Crystal  Space group  Case  Functional  Largest displacement of a host atom [Å]
Ba2F2BrCl  P4mm, #99  neutral interstitial copper (Cu_i), 24-atom cell  GGA-PBEsol  0.165
AlGaIn4P6  Pm, #6  neutral interstitial hydrogen (H_i), 24-atom cell  GGA-PBE  0.478
Ag2Na  Fd-3m, #227  neutral interstitial nitrogen (N_i), 24-atom cell  GGA-PBEsol  0.418
hexagonal yttrium oxide  P-3m1, #164  neutral interstitial hydrogen (H_i), under +1% of biaxial strain in the (0001) plane, 30-atom cell  GGA-PBE  1.008